First-principles data

| Compound | Space group | System | Method | Result |
|---|---|---|---|---|
| trigonal ordered Sn0.5Si0.5O2 | P-3m1, #164 | - | MACE-MPA-0+D3(BJ) (machine-learned potential) | min. optical phonon freq. at Γ (imag. as negative) -239.1 cm-1 |
| SiAs2O7 | P63/m | on the lattice of SiP2O7 | PBE | min. optical phonon freq. at Γ (imag. as negative) -108.9 cm-1; relative permittivity ε_r (electronic contribution, averaged over directions) 3.272; zero-frequency electronic refractive index (directional average) 1.809; optical birefringence (extraordinary minus ordinary) -0.097 |